formula  system  theory  remark  result
unsupported (111) nanosheet comprising 5 cationic layers of orthorhombic Pca21-HfO2  polar axis along c, 4 H2O adsorbed on each surface and 1 H⁺ transferred from the positive to the negative surface per 45 Å² cell  r2SCAN+rVV10  not checked against measurements; the lowest empty level may be a vacuum state; some molecules are loosely bound and turn easily; sensitive to the arrangement of H; the k-mesh can miss a band edge  EA of the positively polarized surface 1.49 eV; electron affinity (negative polarization face) 0.49 eV; calculated bandgap (counting any surface states) 4.7 eV
freestanding (001)-oriented monoclinic Hf0.5Zr0.5O2 (P21/c) thin film with a thickness of 6 cation layers  interleaved Hf and Zr planes, top and bottom surfaces each with 2 HF adsorbed per 27 Å² cell  r2SCAN+rVV10  not checked against measurements; sensitive to the arrangement of H; the k-mesh can miss a band edge  bulk-referenced EA on the higher-vacuum-level side of the slab 3.67 eV; electron affinity from the bulk CBM at the surface with the lower vacuum level 2.42 eV
free-standing ZrO2 slab (parent phase: tetragonal P42/nmc, orientation: (101), cation layers: 3)  indexed with a = 3.6 Å, b = 3.6 Å, c = 5.2 Å, 4 × (O → 2 F) per 45 Å² surface cell on each side  one-shot HSE06 on r2SCAN+rVV10 orbitals and geometries  not checked against measurements; it may have no barrier to the lower form; only metastable; the k-mesh can miss a band edge  electron affinity E_vac − EC (bulk EC, avg. of both faces) 5.21 eV
a free-standing (001) film of 6 cation layers cut from anatase (I41/amd) TiO2  2×2 cell, with 3 HF taken up on each face per 57 Å² cell  r2SCAN+rVV10  not checked against measurements; sensitive to the arrangement of H; the k-mesh can miss a band edge  electron affinity E_vac − EC (bulk EC, avg. of both faces) 5.25 eV